DFT results

Mn2RuZnN in P4/mmm
functional: r2SCAN
net magnetic moment μ: 0.00 Bohr magnetons per atom

Rb3SrPu2O9 in Cm
functional: r2SCAN+U
net magnetic moment μ: 0.07 Bohr magnetons per atom

Sr2CoHfO6 in Fm-3m
functional: r2SCAN+U
net magnetic moment μ: 0.00 Bohr magnetons per atom

Fe4OF6 in P-1
functional: r2SCAN+U
net magnetic moment μ: 0.00 Bohr magnetons per atom

orthorhombic Tl-2201 in Cmce
functional: r2SCAN+U
net magnetic moment μ: 0.00 Bohr magnetons per atom

Ag6RhF12 in R-3
functional: r2SCAN
net magnetic moment μ: 0.16 Bohr magnetons per atom

La2ScRh4Sb3 in P-4m2
functional: r2SCAN
net magnetic moment μ: 0.00 Bohr magnetons per atom

CeMn2Ge2 in I4/mmm
functional: r2SCAN
net magnetic moment μ: 0.00 Bohr magnetons per atom
experiment: saturation moment per atom 0.62 μB (ThCr2Si2 type, powder, 4.2 K, at 20 kOe, Faraday method)

Ce2AgS4 in Fdd2
functional: r2SCAN
net magnetic moment μ: 0.14 Bohr magnetons per atom

Sr2PdInO6 in P21/c
functional: r2SCAN
net magnetic moment μ: 0.10 Bohr magnetons per atom

Hf3Ru4Sb in R-3m
functional: r2SCAN
net magnetic moment μ: 0.12 Bohr magnetons per atom

Tl2MnAcCl8 in P-1
functional: r2SCAN+U+rVV10
net magnetic moment μ: 0.00 Bohr magnetons per atom

Li5CrO4 in P2/m
functional: r2SCAN+U
net magnetic moment μ: 0.00 Bohr magnetons per atom

lanthanum monosulfide in P63/mmc
functional: r2SCAN+rVV10
net magnetic moment μ: 0.00 Bohr magnetons per atom

AuSe6Br2 in P-1
functional: r2SCAN+rVV10
net magnetic moment μ: 0.00 Bohr magnetons per atom

Sc4Mg3Al in P4/mmm
functional: r2SCAN
net magnetic moment μ: 0.10 Bohr magnetons per atom

Rb4ScPa3Te8 in R-3m
functional: r2SCAN+rVV10
net magnetic moment μ: 0.00 Bohr magnetons per atom

Y2Co2AlSn3 in Cm
functional: r2SCAN
net magnetic moment μ: 0.00 Bohr magnetons per atom

GdOs2B2 in Fddd
functional: r2SCAN
net magnetic moment μ: 1.39 Bohr magnetons per atom

Na2CrNpSe4 in P2/m
functional: r2SCAN
net magnetic moment μ: 0.88 Bohr magnetons per atom

CrMnPt6 in P4/mmm
functional: r2SCAN
net magnetic moment μ: 0.00 Bohr magnetons per atom

Rb3Ce2AcSe6 in C2/m
functional: r2SCAN+rVV10
net magnetic moment μ: 0.00 Bohr magnetons per atom

MnFe3P2 in Pmc21
functional: r2SCAN
net magnetic moment μ: 1.18 Bohr magnetons per atom

BaVOF4 in Pca21
functional: r2SCAN+U
net magnetic moment μ: 0.14 Bohr magnetons per atom